Calculated properties

crystal; space group; system; functional; remark; result
free-standing HfO₂ slab (parent phase: tetragonal P42/nmc, orientation: (001), cation layers: 6); -; indexed using lattice constants 3.6 × 3.6 × 5.2 Å, double-sided O adsorption as peroxo species, +1 O per face per lateral cell of 25 Å²; HSE06 on r²SCAN+rVV10 geometries; "not checked against measurements; it may have no barrier to the lower form; only metastable; the k-mesh can miss a band edge"; "IE (higher-E_vac face) 8.36 eV; surface ionization potential on the side where the vacuum level lies lower 8.25 eV; depth of the conduction band minimum below the higher of the two surface vacuum levels 2.66 eV; electron affinity χ at the face with the lower vacuum level 2.55 eV; theoretical band-gap energy (counting any surface states) 5.70 eV"
isolated neutral Se–Hf diatomic system; -; b = 0 trajectory on the lowest electronic state found, as a function of relative translational energy; scalar-relativistic Hartree-Fock; not checked against measurements; "distance of closest approach at 1000 eV 0.670 Å; distance of closest approach at 3000 eV 0.4945 Å"
(101̄0)-oriented AlN functionalized with a single NH₂ at every surface Al site and a single H at every surface N site; -; "reaction N-AlMeCl* + H → N-AlCl(CH2)* + H2 (hydrogen abstraction by a radical; following N-H* + AlMe2Cl → N-AlMeCl* + CH4; the grafted Al is bonded to one N and one NH2 of the surface), A_cell = 0.93 nm²"; rev-vdW-DF2//r²SCAN+rVV10; "not checked against measurements; no other adsorption site was searched"; adsorption energy prior to reaction (negative values indicate binding) -0.21 eV
gas-phase reaction GeMe3(nBu) → GeMe3 + nBu; -; -; a collision-limit estimate on ωB97M-V//PBE0-D3(BJ); not checked against measurements; "log10 of an upper bound on the high-pressure rate constant in s⁻¹ at 200 °C -15.6; log10 of an upper bound on the high-pressure rate constant in s⁻¹ at 300 °C -9.3; log10 of an upper bound on the high-pressure rate constant in s⁻¹ at 400 °C -4.9"
SiBr3I adsorbed on Si-terminated ZrSi2(021) (axes c < a < b); -; -; detailed balance with unit sticking on rev-vdW-DF2; this method missed its lab check on binding energies; "base-10 logarithm of the desorption rate constant in s⁻¹ at 200 °C 9.4; base-10 logarithm of the desorption rate constant in s⁻¹ at 300 °C 10.6; base-10 logarithm of the desorption rate constant in s⁻¹ at 400 °C 11.4"
CH-for-Te substitution in a suspended 2H-MoTe₂ monolayer; -; -; rev-vdW-DF2; "a carrier spreads over the cell; such values missed their lab check"; "(+/0) donor level above the valence band -0.57 eV; donor ionization energy (+/0) 1.68 eV; CTL (+1/0) w.r.t. vacuum -5.65 eV; acceptor ionization energy (0/-) 0.31 eV; (0/-) acceptor level below the conduction band 0.80 eV; CTL (0/-1) w.r.t. vacuum -4.77 eV"
the gas-phase reaction GaMe2(NCO) → GaMe2 + NCO; -; -; ωB97M-V//PBE0-D3(BJ); not checked against measurements; "BDE at 298 K 452.1 kJ mol⁻¹; Gibbs free energy of reaction at 298 K and 1 bar 405 kJ mol⁻¹; Gibbs free energy of reaction at 500 K and 1 bar 372 kJ mol⁻¹; Gibbs free energy of reaction at 700 K and 1 bar 338 kJ mol⁻¹"
freestanding (001)-oriented ZrO₂ thin film 6 cation layers thick, cut from the ferroelectric orthorhombic Pca2_1 phase; -; polar axis c, with 1 × (O added as a peroxide) on each face per 27 Å² cell, faces named by its polarization as cut; r²SCAN+rVV10; not checked against measurements; relative energy of the parent bulk polymorph, referenced to bulk monoclinic P21/c 34.8 meV per cation
Al(C₂H₅)I* → AlI* + C₂H₅* on Al-terminated Al₃Ti(110); -; -; optB88-vdW//rev-vdW-DF2; "the same calculation in rev-vdW-DF2 missed its lab check; the top lies below the separated reactants or products"; activation barrier relative to the adsorbed reactant 0.44 eV
gas-phase reaction GeH3(NCO) → GeH2 + HNCO; -; -; ωB97M-V//PBE0-D3(BJ); not checked against measurements; "one-step enthalpy of the transition state relative to the reactants at 298 K 248.6 kJ mol⁻¹; GTS − G_reactants at 298 K and 1 bar, single step 248 kJ mol⁻¹; GTS − G_reactants at 500 K and 1 bar, single step 247 kJ mol⁻¹; GTS − G_reactants at 700 K and 1 bar, single step 247 kJ mol⁻¹"
NbB₂; P6/mmm, no. 191; ruthenium substitutional on boron; PBEsol on r²SCAN geometries; not checked against measurements; solution energy of Ru relative to bulk Ru and bulk B 2.95 eV
a 6-atom Au cluster on Mo(110); -; lowest form found, unreacted with the surface; r²SCAN+rVV10; this method missed its lab check; "energy per atom to break the cluster up completely into isolated adatoms on the surface 0.11 eV; detachment energy of one atom to an isolated adatom 0.21 eV; excess energy per atom relative to the bulk metal -0.43 eV; energy released per atom on forming the adsorbed cluster from free gas-phase atoms (positive if exothermic) 4.25 eV; dissociation energy into adsorbed 3-atom and 3-atom clusters 0.30 eV"
the gas-phase reaction Zr(vinyl)(NMe2)3 → ZrH(NMe2)3 + C2H2; -; -; CCSD(T)//PBE0-D3(BJ); not checked against measurements; enthalpy of reaction at 298 K 173.9 kJ mol⁻¹
Mo-terminated A15 Mo3Al(001) / 7 atomic planes of N-terminated rock-salt TiN(111) / Mo-terminated A15 Mo3Al(001) junction; -; bottom-to-top order, commensurate at 3:10:3 surface unit cells, ≤3.1% strain, close-packed directions aligned; DFT-r2SCAN; "an idealized interface; a lower structure may exist"; "net Bader charge per unit area on the bottom Mo₃Al layer 8.9 e/nm²; areal Bader charge density of the TiN -17.8 e/nm²; upper-Mo₃Al net Bader charge per unit area 8.9 e/nm²"
Si-doped polar orthorhombic (Pca2_1) ZrO₂ with Si on 3.12% of the cation sites and uncompensated vacancies on 1.56% of the O sites; -; cell relaxed to zero stress, single Zr₃₁SiO₆₃ SQS, all units switched together through Pbcm, oxygen penetrating the cation planes; r²SCAN+rVV10; -; "cell volume per cation at the saddle point 32.87 Å^3; theoretical band-gap energy (at the transition state) 1.34 eV"
missing oxygen atom in amorphous In-Ga oxide with an In-to-Ga atomic ratio of 2:1; -; -; DFT-HSE06; "a learned potential made the glass; not checked against measurements; the RPA puts such levels lower in energy; leaves out sites that trap nothing; some of its traps are shallow in r2SCAN, and may ionise in a larger cell"; "standard deviation of the (+2/0) charge transition level over sites 0.32 eV; σ[ε(+2/0)] over sites, any downhill hops included for each charge state 0.28 eV; standard deviation over sites of the +2/0 transition level, both charges at one site 0.35 eV"
wurtzite-type AlN doped with hafnium on 8.33% of the cation sites and carbon on 8.33% of the anion sites; -; zero external stress, random alloy modelled by one Al₄₄Hf₄C₄N₄₄ SQS; HSE06 on r²SCAN+rVV10 geometries; this method missed its lab check; theoretical band-gap energy (counting any defect levels) 4.00 eV
zinc blende Si₀.₅Ge₀.₅; -; complex formed by a silicon vacancy and a hydrogen interstitial defect, an ordered alloy, charge -1, spin 1, about C3v symmetry, nucleus: Si with 4 Ge at 2.40 to 2.43 Å, 2.43 Å from the atom with the most spin, mean of 6 alike; DFT-HSE06; the isotropic part lacks core polarization; "²⁹Si isotropic hyperfine coupling constant -14.2 MHz; silicon-29 dipolar hyperfine coupling constant (A∥ − A_iso)/2 -3.04 MHz"
Al(CH3)2Cp adsorbed on Al/Sc-terminated Al3Sc(111); -; -; rev-vdW-DF2; -; "minimum Al-Al bond length between adsorbate and surface 2.74 Å; closest Al(ads)–Sc(surf) contact 2.97 Å; closest C(ads)–Sc(surf) contact 2.54 Å; closest H(ads)–Sc(surf) contact 2.28 Å; longest Al-C bond length in the adsorbate 2.27 Å; longest intra-adsorbate C-C bond length 1.45 Å"
activated complex of the gas-phase reaction in which SiH₄ silylates MoO₂Cl₂ to yield MoO₂(SiH₃)Cl and HCl; -; on the singlet potential energy surface; ωB97X-D3(BJ); -; "absolute value of the imaginary frequency 602 cm⁻¹; bond length d_Mo–H of the additional bond between the two reacting species 2.04 Å; Mo-H Mayer bond order (extra bond between the reactants) 0.18; Hirshfeld partial charge summed over the first reactant's atoms -0.10 e"
gas-phase dissociative electron attachment e⁻ + GeMe(CF3) → GeMe + CF3⁻; -; -; B2GP-PLYP-D3(BJ)//ωB97X-D3(BJ); not checked against measurements; 0 K thermochemical limit for the reaction 1.10 eV
gaseous CHICO; -; 10 Pa in 100 Pa of N2; unimolecular rate theory on r²SCAN-D4//PBE0-D3(BJ); "the same calculation in ωB97M-V missed its lab check on main-group rates; faster routes may be missing"; "log10 of an upper bound on the summed rates of all one-step unimolecular decomposition channels in s⁻¹ at 100 °C -16.0; log10 of an upper bound on the summed rates of all one-step unimolecular decomposition channels in s⁻¹ at 200 °C -10.1; log10 of an upper bound on the summed rates of all one-step unimolecular decomposition channels in s⁻¹ at 300 °C -6.3; log10 of an upper bound on the summed rates of all one-step unimolecular decomposition channels in s⁻¹ at 400 °C -3.7; temperature at which the maximum estimate of the total one-step unimolecular dissociation rate reaches 0.01 s⁻¹ 490 °C"
amorphous HfSiO4; -; reaction Si-O + H2 → Si-H + H-O of one molecule with one Si-O bond, at one 1.6 Å bond picked for a low product, with the attacked Si bonded to 4 O, and the leaving O to 2 Si at an angle of 130° to the bond; PBE0-D3(BJ) on r²SCAN+rVV10 geometries; "not checked against measurements; a learned potential made the glass; the search is unsure in glasses with a metal"; pre-reactive complex energy relative to the separated reactants (free molecule and empty glass) -0.08 eV
an isolated pair of neutral C and Cl atoms; -; lowest electronic state found, classical scattering by the repulsive part of the potential, by centre-of-mass energy; scalar-relativistic LDA; not checked against measurements; "transport cross section at 100 eV 1.98 Å²; transport cross section at 300 eV 1.05 Å²; transport cross section at 1000 eV 0.420 Å²; transport cross section at 3000 eV 0.160 Å²"
a-Ta₂O₅ with a surface OH coverage of 4.7 per nm²; -; "reaction [C6H5N]H* + Ru(EtCp)2 → [C6H5N]Ru(EtCp)* + EtCpH (Ru(EtCp)2 = bis(ethylcyclopentadienyl)ruthenium) at a full inhibitor layer of aniline (bound by aniline + OH* → C6H6N* + H2O; 3.9 per nm²), less one molecule per cell,, in-plane cell area 1.27 nm²"; ωB97M-V//r²SCAN+rVV10; "not checked against measurements; crowded by its periodic images; one patch of a glass that a learned potential made; the slab has a lower form"; activation energy from the adsorbed state 3.04 eV
hcp Ti(0001) interlayer of 4 atomic planes between fcc Rh(111) leads; -; layers given from bottom to top, coincidence supercell of 16:13:16 surface cells, strain ≤ 1%, close-packed directions rotated by 14° then 14° from one crystal to the next, both leads in the same orientation; DFT-r2SCAN; an idealized interface; "interlayer spacing at the Ti/top Rh interface 2.10 Å; min. Ti-Rh bond distance (Ti to top Rh) 2.28 Å"
gas-phase dissociative electron attachment e⁻ + GaEtCl2 → GaCl2 + C2H5⁻; -; -; ωB97M-V//ωB97X-D3(BJ); not checked against measurements; 0 K thermochemical limit for the reaction 3.27 eV
amorphous In-Ga-Zn oxide (In:Ga:Zn = 2:2:1); -; "O atom (bonded to 2 In and 2 Ga; 3.05 Å from the defect) at interstitial H (charge -1; as a hydroxyl; nearest metals Zn at 2.3 Å, Ga at 2.4 Å, Ga at 2.4 Å, In at 2.8 Å and In at 2.9 Å)"; DFT-r2SCAN; "not checked against measurements; a learned potential made the glass; it may ionize in a larger cell; metals trap two of the electrons, and in HSE06 such forms are almost never as stable as charge +1; without the cell's charged background, about 0.2 eV higher per unit of positive charge; with the core hole its sign may differ"; "initial-state O 1s binding energy relative to the average for oxygen in the defect-free film -0.03 eV; initial-state oxygen 1s core-electron binding energy minus that of the same atom without the defect -0.45 eV"
dissociative electron attachment to gas-phase ZnCl(OCH₂CF₃) forming OCH₂CF₃⁻ and ZnCl; -; -; r²SCAN-D4//ωB97X-D3(BJ); not checked against measurements; 0 K thermochemical limit for the reaction 1.19 eV
gaseous Ge(OMe)3; -; name: trimethoxogermanium; ωB97M-V without VV10//ωB97X-D3(BJ); not checked against measurements; isotropic static electronic polarizability 12.8 Å^3
gas-phase dissociation EtCp → C7H8 (SMILES CCC1=CC=C[C]1) + H; -; parent molecule: ethylcyclopentadienyl radical; r²SCAN-D4//ωB97X-D3(BJ); not checked against measurements; BDE at 0 K 4.70 eV
transition state of the gas-phase reaction Ru(tmm)(CO)2 + SiH3NHSiH3 → RuH(N(SiH3)2)(tmm)(CO)2; -; "triplet path; second reactant: a molecular model of an imide bridge; surface modeled: silicon nitride; tmm: trimethylenemethane"; ωB97X-D3(BJ); -; "absolute value of the imaginary frequency 1024 cm⁻¹; Hirshfeld partial charge summed over the first reactant's atoms 0.16 e; summed atomic spin populations Σρ_spin of the reactant 1 fragment 1.52"